Calculated properties

ZnV2O6(10-1) (C2/m)/ScVO4(101) (I41/amd) interface by r2SCAN+rVV10 → work of separation per unit area 0.807 J m-2, smallest cross-interface atomic separation 2.06 Å, interfacial dipole energy 0.998 eV
Dy(0001) (P63/mmc)/MgF2(100) (P42/mnm) interface by r2SCAN+rVV10 (remark: this method failed a lab check: work of separation) → work of separation per unit area 0.980 J m-2